According to HSE06 ΔSCF on r2SCAN+rVV10 geometries, a C atom (in C7H20HfN3; bonded to 3 H and N; one of 3 alike) of the adsorbed product of the step O-Hf(NEtMe)3* + MeNH2 → O-Hf(NHMe)(NEtMe)2* + HNEtMe (earlier: Hf(NEtMe)4 binds at O-H and loses NEtMe as HNEtMe) on hydroxylated α-cristobalite SiO2(101) (single silanols, 4.9 OH/nm²) (adsorbed at an areal density of 0.61/nm²) (remark: not checked against measurements; the product may have lower forms) has a core-level C 1s binding-energy shift (relative to C bonded to 3 H and N in gaseous MeNH2) of -0.75 eV.

According to r2SCAN+rVV10//rev-vdW-DF2, SiF2CH3 adsorbed on Si-terminated tetragonal MoSi2(112) (remark: the same calculation in rev-vdW-DF2 missed its lab check) has an E_f (vs. CH4(g), SiH4(g), HF(g), H2(g)) of -3.40 eV.

At the r2SCAN+rVV10 level, the reaction N-H* + PH2(tBu) → N-PH(tBu)* + H2 (PH2(tBu) = (tert-butyl)phosphine) on amorphous Si3N4 surface with 4.3 NH2 nm⁻² and 4.3 NH nm⁻² (surface cell area 1.16 nm²) (remark: its edge-sharing tetrahedra may be unusually reactive; one patch of a glass that a learned potential made; the slab has a lower form) shows a product-state length of the newly formed P–N bond of 1.71 Å.

At the HSE06 on r2SCAN geometries level, an O atom (bonded to 3 In and 1 Zn; 2.72 Å from the defect) at an O vacancy holding two H (charge +2; as one H on metal and a hydroxyl; the missing O was bonded to 3 In and 1 Zn; nearest metals In at 2.0 Å, In at 2.5 Å, In at 2.6 Å, Zn at 2.6 Å and In at 3.6 Å) in amorphous multicomponent oxide with In, Ga and Zn cations in a mole ratio of 5:1:3 (remark: such values missed their lab check; a learned potential made the glass) shows a C_Q(¹⁷O) of 3.10 MHz.

According to HSE06-D3(BJ)//r2SCAN+rVV10 with a ωB97M-V cluster correction, the etch step (*Ge)2(*GeH)GeH + H2O(g) + NH3(g) → (*Ge)2(*GeH)Ge(OH) + H2(g) + NH3(g) (H2O replacing H, with NH3 as the proton's relay) on Ge(100)-(2×1), with one H on each dimer atom (1.28 nm² cell) (remark: r2SCAN+rVV10 missed its lab check on barriers) has an energy barrier from the adsorbed reactants to the transition state of 1.76 eV, a saddle-point energy relative to the separated-reactant asymptote of 1.10 eV, an energy barrier for the back reaction from the adsorbed product complex of 1.48 eV and an overall reaction barrier, taken as the greatest climb from any state to a later one on the energy profile including desorption of 1.76 eV.

At the DFT-HSE06 level, a single N-for-O substitution in a low-density model of amorphous InGaZnO4 at 5.53 g/cm³ (O site with Ga–O = 1.87 Å and In–O = 2.11, 2.24, 2.42 Å before defect formation, EF = E_CBM, chemical potentials from ½N2 and ½O2) (remark: a learned potential made the glass; not checked against measurements, and a related check on crystals missed; one site in one model; includes a lasting rearrangement of the glass) shows a formation energy at charge +1 of 5.05 eV.

According to transition-state theory on optB88-vdW//r2SCAN+rVV10, the reaction O-H* + WCl5 → O-WCl4* + HCl at a full inhibitor layer of (dimethylamino)trimethylsilane (bound by SiMe3(NMe2) + H* → SiC3H9* + C2H7N; 2.7 per nm²) on amorphous Al2O3 with 7.2 OH/nm² (A = 1.11 nm², P = 10 Pa) (remark: not checked against measurements; from a constrained structure, not a true saddle; one patch of a glass that a learned potential made; the slab has a lower form; with estimated vibrations) has an Arrhenius activation energy for reaction from the adsorbed state (400 °C) of 1.46 eV, a log10 of the surface reaction rate constant relative to the adsorbed state, k in s⁻¹, T = 400 °C of 1.5, a log10 kr (reverse reaction, kr in s⁻¹) at 400 °C of 8.8 and a decadic logarithm of the reaction probability per incident molecule at 400 °C of -9.6.

At the PBEsol (partly with r2SCAN force constants) + T-matrix and Boltzmann transport level, a C-for-Hf substitution in monoclinic HfO2 (1×10²⁰ cm⁻³ neutral defects, carbon relaxed off-site into a vacancy–interstitial-like configuration) (remark: the same calculation in r2SCAN missed its lab check; the host's anharmonic force constants fit less well than usual) shows a mean phonon-defect scattering rate at 1.5 THz (mass perturbation only) of 0.90 ns⁻¹, a mean phonon-defect scattering rate at 2 THz (mass perturbation only) of 2.7 ns⁻¹, a mean phonon-defect scattering rate at 3 THz (mass perturbation only) of 14 ns⁻¹, a mean phonon-defect scattering rate at 4 THz (mass perturbation only) of 39 ns⁻¹, a mean phonon-defect scattering rate at 6 THz (mass perturbation only) of 52 ns⁻¹ and a mean phonon-defect scattering rate at 8 THz (mass perturbation only) of 16 ns⁻¹.

According to r2SCAN ΔSCF, Mg on B's site in h-BN [P63/mmc] (at the measured lattice, charge -1, atom: N with 2 B at 1.39 Å and 1 Mg at 1.88 Å, 1.7 Å from the defect) (remark: such values missed their lab check) has a N 1s binding energy shift with respect to the pristine bulk of -3.33 eV, an initial-state component of the nitrogen 1s XPS chemical shift, referenced to the defect-free host of -3.27 eV and a final-state relaxation contribution to the N 1s BE shift from the perfect-lattice value of -0.06 eV.

At the DFT-r2SCAN level, interstitial hydrogen in amorphous indium gallium oxide (In:Ga = 1:5) (in charge state -1, bonded as H–O(Ga)2 with O–Ga distances 1.82, 2.05 Å, next O 1.88 Å from H) (remark: a learned potential made the glass; this method's wavenumbers just missed their lab check) shows an O-H stretching frequency in the harmonic approximation of 3464 cm^-1, an O–H bond length of 0.980 Å and a Bader charge on H of 0.63 e.

According to rev-vdW-DF2 on r2SCAN+rVV10 geometries, one H2 molecule in amorphous Nb2O5 (at one cell's lowest site, centred 2.43 Å from the nearest atom of the undisturbed glass, closest contact H to O 2.16 Å) (remark: not checked against measurements; a learned potential made the glass) has an incorporation energy relative to the isolated gas species (negative if bound) of -0.10 eV.

According to r2SCAN+rVV10, polar orthorhombic Hf0.5Zr0.5O2 (space group Pca2₁) ((101) growth plane, +1% biaxial strain, disorder represented by a single quasi-random Hf16Zr16O64 supercell) (remark: not checked against measurements) has a theoretical E_gap of 4.5 eV.

At the transition-state theory on r2SCAN+rVV10 level, a single Cu adatom on Ru(0001), with a full layer of H in fcc hollows (remark: this method missed its lab check on barriers) shows a hopping rate per path in the easiest direction at 25 °C of 1.1e+07 s⁻¹, a hopping rate per path in the easiest direction at 100 °C of 1.3e+08 s⁻¹, a hopping rate per path in the easiest direction at 250 °C of 2.3e+09 s⁻¹ and a hopping rate per path in the easiest direction at 400 °C of 1.1e+10 s⁻¹.

According to LAK, an N vacancy in an a-ZrO2 stack contacted on both sides by TiN(001) electrodes (outermost electrode layer at interface 1, site coordinated by 5 Ti, 8.6×10¹³ cm⁻²) (remark: one site in one model; the oxide holds a little charge at the Fermi level; only its sign was checked against measurements) has an electron Schottky barrier shift (positive if the effective work function rises) of -0.03 eV.

At the transition-state theory on ωB97M-V//PBE0-D3(BJ) level, the gas-phase reaction Sb(NHtBu)3 → Sb(NH2)(NHtBu)2 + Me2C=CH2 (remark: not checked against measurements) shows a decadic logarithm of k∞ in s⁻¹ at a temperature of 200 °C of -17.1, a decadic logarithm of k∞ in s⁻¹ at a temperature of 300 °C of -11.8 and a decadic logarithm of k∞ in s⁻¹ at a temperature of 400 °C of -8.1.

At the a collision-limit estimate on ωB97M(2)//PBE0-D3(BJ) level, the gas-phase reaction YCl2(NEt2) → YCl2 + NEt2 (remark: not checked against measurements) shows an upper bound on log10(k∞/s⁻¹) at 200 °C of -21.5, an upper bound on log10(k∞/s⁻¹) at 300 °C of -14.4 and an upper bound on log10(k∞/s⁻¹) at 400 °C of -9.4.